Calculated properties

compound	space group	functional	unit cell dimension a [Å]	unit-cell parameter c [Å]	density [g/cc]	average distance from each atom to its closest neighbor [Å]
TiTaWAl	P4mm, #99	r2SCAN meta-GGA	3.281	6.102	11.11	2.758